First-principles data

A free-standing [100] NW (diameter 0.74 nm) of TaN (space group Fm-3m) (modeled as a periodic Ta9N9 cell of 18 atoms) was studied in PBEsol on rescaled r²SCAN geometries (remark: not checked against measurements), where its formation energy per atom relative to the parent bulk crystal at 0 K equals 0.669 eV/atom and its surface excess energy based on nominal area at 0 K equals 1.90 J m-2. An unsupported (110) film with a thickness of 1.12 nm, made of Mo3Si (space group Pm-3n) (atomic layers: 13, termination: Si on both faces) was studied in r2SCAN (remark: not checked against measurements), where its energy ΔE above the bulk crystal at T = 0 K with diamond-phase Si as the reservoir for atoms in excess of stoichiometry equals 0.275 eV/atom and its 0 K surface excess energy per nominal area with a diamond-cubic silicon reservoir for off-stoichiometric atoms equals 1.69 J m-2.